SnGe3Se4 (No. 221)
functional: HSE06
remark: doubtful: it includes the strain energy of another functional's geometry
ΔE_mix vs. Fm-3m SnSe and Fm-3m GeSe: -3.478 meV/atom

Sn3GeSe4 (No. 221)
functional: rev-vdW-DF2
remark: doubtful: the cell and its end members may not have kept one structure
ΔE_mix vs. Fm-3m SnSe and Fm-3m GeSe: 20.54 meV/atom